According to DFT (PBE), Hf3Si3N8 [R3] (+1.5% uniaxial strain along [0001]) has a mean transverse strain of -0.437 %.
At the DFT (PBEsol) level, LuFe6Ge3Si3 [P-6m2] (uniaxial strain ε = +0.8% along [0001]) shows a mean transverse strain of -0.171 %.
According to DFT (PBE), TiZnGa2 [P4/mmm] (uniaxial strain ε = +1.5% along [001]) has a mean transverse strain of -0.324 %.
According to DFT (PBEsol), Sc2GaN3 [I4/mmm] (uniaxial strain ε = -3.6% along [001]) has a mean transverse strain of 1.162 %.
At the DFT (PBE) level, CaCu5-type NdPt5 (uniaxial strain ε = +2% along [0001]) shows a mean transverse strain of -0.562 %.
According to DFT (PBE), ordered Ga0.6Al0.4Sb [R3m] (uniaxial strain ε = +3% along [11-20]) has a mean transverse strain of -0.688 %.
According to r2SCAN meta-GGA, ZrAl [P4/mmm] (uniaxial strain ε = -0.8% along [001]) has a mean transverse strain of 0.257 %.
According to DFT (PBEsol), Cd2ZnN2 [I4/mmm] (uniaxial strain ε = +1.5% along [110]) has a mean transverse strain of -0.548 %.
According to DFT (PBE), Pb6SnSe7 [I4/mmm] (-1% uniaxial strain along [001]) has a mean transverse strain of 0.095 %.
At the DFT (PBE) level, YInN2 [P4/nmm] (uniaxial strain ε = +1.6% along [110]) shows a mean transverse strain of -0.384 %.
According to DFT (PBEsol), ScAlIn2O6 [R3] (uniaxial strain ε = -1.5% along [0001]) has a mean transverse strain of 0.349 %.
At the r2SCAN meta-GGA level, Fe2Se3O9 [P6_3/m] (uniaxial strain ε = +3% along [0001]) (remark: not the ground state) shows a mean transverse strain of -0.635 %.